Q: What does r2SCAN give for the [001] symmetric tilt Σ13(320) boundary of fcc Ag (remark: this method missed its lab check)?
A: The grain boundary energy is 0.49 J m⁻² and the V_exc per unit area is 0.27 angstrom.

Q: What does PBEsol give for the (011)-twin boundary in MnP-prototype NiSi (remark: not checked against measurements)?
A: The grain boundary energy is 0.291 J m⁻².